Simulation summary

| Crystal | Space group | Case | Method | Remark | Principal ⁷⁷Se hyperfine value (smallest in size) [MHz] | Principal ⁷⁷Se hyperfine value (middle in size) [MHz] | Principal ⁷⁷Se hyperfine value (largest in size) [MHz] |
|---|---|---|---|---|---|---|---|
| InGaZnO4 | P2/m, no. 10 | selenium replacing oxygen (Se_O), Ga and Zn ordered in rows, charge +3, spin 1/2, on the O site with 1 Ga and 3 In at a mean 2.15 Å, about C1 symmetry, nucleus: Se with 1 O at 1.84 Å, 2 In at 2.50 to 2.89 Å and 1 Ga at 2.63 Å, part of the defect and with the most spin | HSE06 hybrid DFT | this charge is never the stable one; the isotropic part lacks core polarization; in a test radical the isotropic part was over 25% off the all-electron value | 497 | 506 | 1255 |